AuMgCa (space group P4/nmm, #129) by DFT (r2SCAN) → η of the EFG at Au 0.00, magnitude of CQ(Au) 62.8 MHz, max. NQR freq. (Au) 31.4 MHz
Pt₂Fe (space group Cmcm, #63) by DFT (r2SCAN) → η of the EFG at Fe 0.64
BaAu2GeSe3S (space group P1) by r²SCAN+rVV10 → η of the EFG at Ge 0.50
OsTa₂B₂ (space group P4/mnc, #128) by DFT (r2SCAN) → η of the EFG at Ta 0.56, EFG Vzz (Os) -6.91 ×10²¹ V/m², η of the EFG at Os 0.00
Au₆La₂Ge₃ (space group P6̄2m, #189) by DFT (r2SCAN) → η of the EFG at Ge 0.77
Pt3Ga5Si (space group C2/c) by DFT (r2SCAN) → η of the EFG at Si 0.03
IrFeBaAs₂ (space group I4̄m2, #119) by DFT (r2SCAN) → η of the EFG at Fe 0.12
Y8SeS3 (space group R-3m) by r²SCAN+rVV10 → η of the EFG at Se 0.00
Ga₃Au₂La (space group C2/m, #12) by DFT (r2SCAN) → η of the EFG at La 0.02
Y3RuPt2InSn2 (space group Amm2) by DFT (r2SCAN) → η of the EFG at Ru 0.09, EFG Vzz (Pt) 41.9 ×10²¹ V/m², η of the EFG at Pt 0.06
MnNiRhPt (space group Pmmm) by DFT (r2SCAN) → η of the EFG at Mn 0.13
GaAgBa₄ (space group P4/mmm, #123) by r²SCAN+rVV10 → η of the EFG at Ag 0.00, η of the EFG at Ga 0.00
CuPtFe₂ (space group Pmmn, #59) by DFT (r2SCAN) → η of the EFG at Fe 0.10, EFG Vzz (Pt) 5.44 ×10²¹ V/m², η of the EFG at Pt 0.08, η of the EFG at Cu 0.10
PuHgRbSe₃ (space group Cmcm, #63) by r²SCAN+rVV10 → η of the EFG at Rb 0.38, EFG Vzz (Hg) -19.5 ×10²¹ V/m², η of the EFG at Hg 0.32
Au₃Ta₂Ti₄C₃ (space group C2/c, #15) by DFT (r2SCAN) → η of the EFG at Ta 0.18
Pt₁₂CoFe₃ (space group P4/mmm, #123) by DFT (r2SCAN) → η of the EFG at Co 0.16
PtNiLa₂Si₄ (space group Amm2, #38) by DFT (r2SCAN) → η of the EFG at Ni 0.05, EFG Vzz (Pt) -5.10 ×10²¹ V/m², η of the EFG at Pt 0.71
Ca2PtGe2Si (space group Fmmm) by DFT (r2SCAN) → η of the EFG at Si 0.18
PtMgSr (space group Pnma, #62) by DFT (r2SCAN) → η of the EFG at Mg 0.29
TiTaCo2Ir2Zn2 (space group P-4m2) by DFT (r2SCAN) → η of the EFG at Ti 0.41, EFG Vzz (Ta) -0.38 ×10²¹ V/m², η of the EFG at Ta 0.55
RhMg₂CaBa (space group P4/mmm, #123) by DFT (r2SCAN) → η of the EFG at Mg 0.14
Ba12SrAg6 (space group Im-3) by DFT (r2SCAN) → η of the EFG at Ag 0.04
AlAu₂La₈ (space group Imm2, #44), Mössbauer hyperfine parameters of 197Au by DFT (r2SCAN) → η of the EFG at Au 0.81
Pt₂NiCo (space group Cmmm, #65) by DFT (r2SCAN) → η of the EFG at Co 0.27, η of the EFG at Ni 0.65